Relaxed structures from a DFT study of amorphous Ru72W18C10; melt-quenched

They can include metastable forms, forms that only their symmetry keeps from distorting, and reference structures, such as a clean host or a free molecule. Many lattices were held, and may come from another functional. Learned potentials proposed many of the starting structures, and made any amorphous part.

A cell of the glass (14 C, 101 Ru and 25 W atoms), relaxed in PBEsol with its volume free:
140
Lattice="12.2989 0 0 0 12.2989 0 0 0 12.2989" pbc="T T T"
W 6.468 4.947 0.041
Ru 9.587 5.153 0.113
Ru 1.052 2.64 0.22
Ru 4.142 6.699 0.296
Ru 11.34 9.826 0.5
Ru 0.054 0.088 0.594
Ru 3.782 2.139 0.659
Ru 1.451 6.325 0.809
C 0.553 8.473 0.86
C 5.082 10.414 1.03
W 11.803 4.34 1.12
Ru 6.65 2.532 1.176
Ru 1.483 10.401 1.189
Ru 9.271 2.857 1.297
Ru 8.594 7.053 1.418
Ru 11.31 7.159 1.412
C 3.128 5.346 1.494
Ru 6.97 11.756 1.496
Ru 7.135 9.17 1.697
C 5.436 0.977 1.788
Ru 9.614 11.641 1.781
Ru 3.674 12.002 1.755
Ru 3.654 8.851 1.908
Ru 4.879 4.347 2.069
Ru 5.98 6.873 2.061
Ru 7.662 4.771 2.308
W 11.168 1.26 2.412
Ru 9.647 9.179 2.417
Ru 1.511 1.289 2.489
W 2.291 3.774 2.566
C 10.615 3.397 2.703
Ru 8.364 1.22 2.915
Ru 10.118 5.394 2.918
W 1.133 8.46 2.917
Ru 11.694 10.762 3.03
Ru 4.251 1.983 3.206
Ru 0.468 5.747 3.181
W 3.248 6.588 3.154
W 5.174 10.431 3.201
C 2.924 0.447 3.596
Ru 1.874 11.035 3.645
Ru 0.075 3.171 3.695
Ru 6.184 0.352 3.842
Ru 6.578 2.971 3.808
Ru 7.836 10.55 3.755
Ru 11.128 7.643 3.919
Ru 8.212 7.738 3.987
W 6.023 5.474 4.189
W 5.637 8.172 4.193
Ru 9.69 3.033 4.458
Ru 9.801 12.183 4.454
Ru 0.042 0.592 4.684
Ru 4.092 4.028 4.715
Ru 3.208 9.127 4.665
Ru 8.581 5.279 4.991
Ru 9.907 9.602 5.003
W 2.299 1.94 5.097
Ru 1.751 4.652 5.108
Ru 3.915 11.863 5.149
Ru 1.25 7.144 5.23
Ru 0.304 9.486 5.191
Ru 7.821 1.412 5.457
Ru 11.401 5.566 5.51
Ru 5.228 1.906 5.718
Ru 3.834 6.615 5.695
Ru 6.153 10.689 5.661
W 12.037 3.188 6.167
W 9.647 7.292 6.227
Ru 6.595 6.569 6.255
Ru 1.672 11.272 6.339
Ru 7.069 3.791 6.382
Ru 11.262 11.297 6.436
Ru 10.24 1.325 6.576
C 3.707 3.038 6.614
Ru 7.686 8.927 6.579
Ru 5.11 8.62 6.724
W 8.476 11.382 6.744
Ru 9.703 3.945 7.024
Ru 2.235 8.695 7.001
C 8.436 2.435 7.152
W 4.824 4.835 7.247
Ru 3.271 0.991 7.335
Ru 5.997 0.174 7.375
W 12.061 7.754 7.355
W 0.62 0.899 7.461
Ru 1.884 3.268 7.513
W 1.857 5.917 7.458
Ru 3.886 10.748 7.495
Ru 8.329 5.904 7.855
Ru 9.897 9.492 7.863
Ru 11.811 5.048 8.19
C 7.792 0.374 8.256
Ru 0.204 10.064 8.333
Ru 5.021 2.506 8.414
Ru 3.86 7.036 8.443
C 4.382 9.088 8.621
Ru 11.445 2.553 8.704
Ru 6.484 7.428 8.661
Ru 6.231 10.027 8.771
Ru 10.912 12.193 8.784
Ru 9.037 1.832 8.946
W 7.099 3.924 8.992
C 0.576 6.614 8.998
Ru 10.156 7.087 9.133
Ru 2.033 11.82 9.086
Ru 3.409 4.382 9.345
Ru 2.473 9.345 9.503
W 4.506 12.107 9.537
Ru 8.442 11.418 9.677
Ru 6.753 1.231 9.846
W 9.924 4.404 9.843
Ru 2.906 1.964 9.885
Ru 8.215 8.731 10.014
Ru 0.934 3.641 10.105
Ru 5.392 5.696 10.141
Ru 0.117 8.198 10.189
Ru 10.576 9.953 10.195
C 6.457 11.522 10.261
Ru 0.355 1.078 10.419
Ru 8.034 6.032 10.39
W 2.151 6.401 10.356
W 4.599 8.336 10.615
Ru 5.269 3.088 10.933
Ru 11.77 5.82 10.936
Ru 0.733 10.619 10.875
Ru 8.014 3.205 11.252
Ru 10.466 12.17 11.339
Ru 10.733 2.624 11.44
Ru 10.098 7.772 11.561
Ru 6.217 10.141 11.656
W 2.438 0.316 11.773
C 1.011 4.726 11.81
Ru 6.579 7.445 11.866
Ru 2.136 8.476 11.865
Ru 3.634 10.445 11.879
W 5.463 0.475 11.955
W 3.118 4.329 11.955
Ru 8.377 0.861 12.072
C 8.249 8.45 12.168
Ru 8.758 10.357 12.16

A cell of the glass (14 C, 101 Ru and 25 W atoms), relaxed in PBEsol with its volume free:
140
Lattice="12.3019 0 0 0 12.3019 0 0 0 12.3019" pbc="T T T"
Ru 5.326 1.083 0.081
C 3.315 1.201 0.098
Ru 0.884 11.584 0.057
Ru 7.663 0.187 0.2
Ru 5.731 10.701 0.422
W 10.248 6.071 0.464
C 9.569 0.277 0.984
W 7.033 3.05 1.12
W 1.583 1.589 1.195
Ru 2.427 4.371 1.214
Ru 4.996 4.611 1.159
Ru 7.36 5.765 1.296
Ru 3.024 7.05 1.291
W 2.026 9.596 1.328
Ru 12.254 3.58 1.362
Ru 12.128 7.764 1.491
Ru 6.945 8.583 1.537
Ru 11.46 0.947 1.714
W 11.499 10.196 1.697
Ru 9.493 8.325 1.845
Ru 9.619 4.027 1.858
W 8.725 10.806 1.9
Ru 3.733 11.912 1.879
W 4.052 2.342 1.997
Ru 4.366 9.175 1.975
C 1.581 7.628 2.466
Ru 6.171 0.968 2.599
Ru 8.908 1.372 2.56
Ru 5.245 6.782 2.59
Ru 1.109 11.721 2.723
Ru 0.919 5.65 2.845
Ru 6.152 10.754 2.896
C 8.072 3.262 2.983
Ru 10.641 6.134 3.108
C 10.83 2.025 3.259
Ru 1.735 3.11 3.333
Ru 6.395 4.396 3.403
Ru 3.744 4.67 3.491
W 7.721 6.562 3.642
Ru 0.938 9.225 3.577
Ru 10.764 11.669 3.646
C 9.47 7.733 3.745
Ru 11.527 3.791 3.848
Ru 7.961 9.204 3.982
W 3.359 10.525 4.082
Ru 7.995 11.889 4.126
Ru 2.871 0.816 4.205
Ru 2.748 7.344 4.151
Ru 10.711 9.174 4.21
Ru 0.213 1.292 4.358
Ru 5.312 8.779 4.371
Ru 7.401 2.184 4.649
W 4.714 2.532 4.579
W 9.081 4.345 4.553
Ru 0.076 7.255 4.91
Ru 5.522 0.029 4.99
W 9.888 1.489 5.109
W 4.956 6.21 5.098
W 1.632 5.166 5.263
W 0.659 11.177 5.363
Ru 9.688 6.833 5.527
C 4.734 10.621 5.816
Ru 1.781 2.684 5.872
Ru 6.963 7.488 5.926
W 9.814 11.041 5.866
Ru 1.859 8.864 6.014
W 6.917 4.552 6.096
Ru 11.466 5.163 6.096
Ru 6.886 10.163 6.099
Ru 7.894 0.292 6.533
Ru 11.598 2.677 6.477
Ru 4.04 4.103 6.503
Ru 3.683 1.257 6.617
C 9.232 4.89 6.631
Ru 11.692 9.231 6.718
W 4.52 8.701 6.847
Ru 5.991 2.228 6.886
Ru 3.089 6.563 6.907
Ru 3.027 11.016 6.91
Ru 8.857 2.85 7.007
W 8.942 8.829 7.037
C 11.614 11.338 7.036
Ru 0.66 0.611 7.254
Ru 0.646 7.084 7.396
W 5.589 11.823 7.638
Ru 10.342 0.797 7.742
Ru 8.197 6.239 7.731
Ru 5.558 5.938 7.761
C 5.433 3.835 8.045
W 1.098 4.514 7.954
Ru 10.577 7.03 7.98
Ru 10.595 4.459 8.347
Ru 6.542 8.516 8.363
Ru 2.469 2.413 8.464
Ru 2.359 8.687 8.514
Ru 10.323 10.642 8.517
Ru 7.748 10.789 8.588
Ru 7.497 1.238 8.728
C 1.661 0.382 8.955
W 7.427 4.028 9.037
Ru 3.691 0.151 9.11
Ru 12.112 2.532 9.062
Ru 3.838 4.486 9.239
W 11.94 8.781 9.251
Ru 4.505 9.992 9.252
Ru 5.188 2.264 9.445
Ru 2.187 6.374 9.399
Ru 4.464 7.401 9.621
Ru 9.069 8.529 9.584
Ru 9.503 2.566 9.7
Ru 1.802 10.732 9.718
Ru 11.993 12.292 9.722
Ru 12.091 6.191 9.905
Ru 9.446 5.991 10.034
Ru 6.956 6.527 10.016
Ru 9.177 0.027 10.119
Ru 6.165 11.829 10.384
Ru 1.423 3.977 10.516
C 10.004 10.232 10.486
Ru 1.985 1.342 10.797
Ru 6.219 8.99 10.833
Ru 7.186 2.202 11.03
Ru 5.804 4.476 11.025
Ru 11.095 4.107 11.146
Ru 1.204 8.209 11.218
W 11.909 1.717 11.531
Ru 3.401 5.709 11.485
C 2.022 10.039 11.55
W 3.653 11.494 11.489
Ru 3.683 3.145 11.576
Ru 8.463 4.339 11.638
Ru 8.251 10.177 11.599
C 11.824 7.201 11.727
Ru 3.799 8.858 11.697
Ru 10.666 8.815 11.794
Ru 8.297 7.533 11.902
Ru 10.666 11.545 12.028
Ru 5.58 6.954 12.149
Ru 9.569 2.065 12.299
Ru 0.638 5.605 12.299

A cell of the glass (14 C, 101 Ru and 25 W atoms), relaxed in PBEsol with its volume free:
140
Lattice="12.3084 0 0 0 12.3084 0 0 0 12.3084" pbc="T T T"
Ru 11.258 5.474 0.046
Ru 4.426 5.455 0.154
Ru 5.343 8.013 0.265
W 4.561 10.59 0.298
Ru 4.212 0.86 0.37
Ru 7.821 2.233 0.411
Ru 6.78 12.132 0.51
Ru 9.219 10.771 0.947
C 11.59 3.76 1.024
C 3.16 9.266 1.088
Ru 6.812 4.625 1.212
Ru 1.995 4.684 1.286
Ru 1.885 2.076 1.448
Ru 2.943 7.274 1.416
Ru 0.396 7.141 1.496
Ru 12.188 11.74 1.484
Ru 9.698 0.94 1.645
W 9.494 4.155 1.627
Ru 7.48 7.253 1.629
Ru 11.223 9.306 1.669
Ru 6.787 9.726 1.711
Ru 2.501 11.923 1.679
Ru 1.395 9.581 1.924
W 4.126 3.568 1.973
Ru 10.008 6.765 1.966
Ru 5.866 1.755 2.152
W 11.633 2.224 2.382
W 5.207 6.372 2.447
Ru 4.479 9.075 2.595
Ru 12.032 4.953 2.711
Ru 5.029 11.714 2.696
Ru 8.002 2.616 3.025
W 7.728 11.982 2.988
Ru 8.86 8.972 3.112
Ru 10.27 11.133 3.332
Ru 8.121 5.391 3.405
Ru 3.526 1.459 3.492
W 2.975 5.545 3.489
C 0.051 11.459 3.517
Ru 1.139 0.763 3.572
Ru 1.795 7.81 3.739
Ru 1.573 3.311 3.807
Ru 5.886 4.178 3.783
C 9.132 7.074 3.876
C 0.817 6.075 4.028
Ru 11.482 7.253 3.974
W 2.523 10.759 3.988
Ru 10.125 3.78 4.092
Ru 6.573 7.719 4.058
Ru 12.273 9.663 4.288
C 4.491 10.474 4.288
W 9.52 1.178 4.388
W 6.474 10.251 4.627
W 5.822 1.815 4.722
C 10.232 9.468 4.676
Ru 4.083 8.51 5.04
Ru 3.73 3.514 5.198
W 11.994 2.409 5.336
Ru 11.642 12.153 5.326
Ru 11.999 5.09 5.397
W 4.742 6.038 5.414
Ru 9.731 6.064 5.539
Ru 8.005 3.22 5.608
W 8.564 8.418 5.628
Ru 4.519 12.083 5.695
Ru 7.219 5.776 5.783
Ru 2.192 1.581 5.862
C 9.856 2.595 5.898
Ru 2.149 5.66 5.853
W 9.309 11.041 5.852
Ru 7.32 0.314 5.988
Ru 1.79 8.784 6.072
Ru 1.5 11.232 6.269
W 11.237 8.549 6.468
Ru 5.812 3.917 6.685
Ru 6.014 8.039 6.665
Ru 9.933 0.932 7.137
Ru 7.047 10.308 7.104
Ru 0.9 3.757 7.185
W 4.073 9.902 7.25
Ru 4.352 1.968 7.309
Ru 10.473 3.743 7.37
Ru 0.746 7.004 7.4
Ru 3.524 7.295 7.431
Ru 0.307 1.046 7.538
Ru 8.36 6.926 7.645
Ru 11.516 10.957 7.58
Ru 3.371 4.425 7.746
Ru 7.101 1.967 7.834
Ru 10.783 6.226 7.891
Ru 9.331 9.494 7.969
Ru 2.861 12.249 7.981
W 5.896 6.064 8.231
Ru 7.922 4.393 8.287
W 5.564 12.174 8.265
Ru 1.674 9.869 8.498
C 5.681 10.03 8.661
Ru 8.341 12.008 8.728
W 2.265 2.294 8.805
C 11.794 4.689 8.811
Ru 7.125 8.506 9.117
Ru 5.481 3.48 9.213
Ru 11.47 8.818 9.255
Ru 9.124 2.213 9.38
Ru 10.769 0.203 9.51
W 11.825 2.635 9.491
Ru 1.847 7.452 9.495
Ru 1.427 4.723 9.598
W 4.621 8.387 9.564
Ru 0.901 12.008 9.737
Ru 3.849 5.853 9.843
Ru 9.941 4.717 9.912
Ru 9.334 7.334 9.875
Ru 3.69 10.881 10.042
Ru 4.243 1.367 10.067
Ru 11.881 6.488 10.202
C 0.444 10.091 10.153
Ru 6.827 1.253 10.411
Ru 9.102 10.136 10.459
Ru 6.323 10.665 10.532
Ru 6.433 6.455 10.712
C 5.434 4.691 10.828
Ru 7.573 3.949 10.856
C 5.069 12.169 11.109
Ru 1.981 1.255 11.304
W 3.017 3.598 11.323
Ru 9.076 0.375 11.379
Ru 3.07 8.611 11.446
Ru 0.507 8.549 11.541
Ru 11.346 10.734 11.504
W 10.134 2.854 11.736
Ru 1.671 6.214 11.679
Ru 7.735 8.438 11.725
Ru 11.733 0.935 11.848
Ru 0.51 3.355 11.811
Ru 1.788 10.823 11.868
Ru 5.463 2.996 12
Ru 8.687 5.96 12.045
C 7.697 10.462 12.03
W 10.341 8.046 12.067
